Ga2Mn3O8 [C2/m, no. 12] | r2SCAN | computed Eg 1.35 eV